DFT results

| compound | space group | case | method | workfunction [eV] |
|---|---|---|---|---|
| ScV2Ga4(101) surface | #139 | 12.0 Å slab | r2SCAN+D3(BJ)-ATM | 4.7 |
| HfZr2NbN4 | P4/mmm | (110) surface, 6.7 Å film | r2SCAN+D3(BJ)-ATM | 2.2 |
| In2Te(0001) surface | #164 | 16.6 Å slab | WC | 3.6 |
| NiCu2Al3(110) surface | #123 | 10.4 Å slab | GGA-PBEsol | 4.6 |
| MnGe2(100) surface | #140 | 11.7 Å slab | LDA | 4.8 |
| Ag5Cu2 | C2/m | (100) surface, 9.5 Å film | LDA | 4.5 |
| HfZr5Ru4(110) surface | #123 | 6.9 Å slab | TASK | 3.8 |
| Ti5MoZn4 | P4/mmm | (110) surface, 6.7 Å film | GGA-PBEsol | 4.4 |
| Ti2Ru | Cmcm | (010) surface, 19.8 Å film | vdW-DF-cx | 4.5 |
| Ba2Pt3 | - | thin film exposing the (110) face, roughly 7 Å in thickness, outermost Pt sites occupied by Ag | LDA | 3.1 |
| LiNd2O3H | Immm | (010) surface, 5.5 Å film | GGA-PBEsol | 2.7 |
| Ti2Ni3Si4(11-20) surface | #164 | 3.8 Å slab | HSE06 | 4.4 |
| Hf4In2BN(10-10) surface | #164 | 11.5 Å slab | HSE06 | 3.7 |
| Y2PdGe(001) surface | #11 | 14.5 Å slab | optB88-vdW | 2.8 |
| BaCoO2(10-10) surface | #152 | 11.5 Å slab | GGA-PBEsol | 3.1 |
| Sc7Co2Se2 | Imm2 | (010) surface, 20.7 Å film | r²SCAN | 3.8 |
| ScAgGa | - | thin film exposing the (100) face, ~9 Å thick ({11-20} of the parent hexagonal lattice), outermost Ag replaced by Pd | GGA-PBEsol | 4.4 |
| AuAsTe(010) surface | #8 | 4.0 Å slab | HSE06 | 3.9 |
| Ni2Si | - | (100) film, about 8 Å thick | r²SCAN | 4.8 |
| YFe2BSi(100) surface | #107 | 7.4 Å slab | r²SCAN | 3.8 |
| ZrTaIr2(110) surface | #123 | 10.5 Å slab | optB88-vdW | 3.8 |
| Sr2PdIn2Sn4(101) surface | #139 | 11.4 Å slab | vdW-DF-C09 | 3.5 |
| Co3PtNi3(0001) surface | #176 | 10.2 Å slab | r2SCAN+rVV10 | 5.1 |
| IrNi5 | C2/m | (110) surface, 12.8 Å film | GGA-PBEsol | 5.0 |